{"formula": "isolated Ni adatom on O-terminated TiN(111) (a full O monolayer in place of the next N layer)", "case": "before reaction with the surface", "xc": "r2SCAN+rVV10", "remark": "this method missed its lab check; an idealized termination", "binding energy against the free atom (positive if bound) [eV]": 2.52}
{"formula": "Co adatom on bare MgO(100)", "case": "before reaction with the surface", "xc": "PBEsol", "remark": "the same calculation in r2SCAN+rVV10 missed its lab check", "binding energy against the free atom (positive if bound) [eV]": 1.55}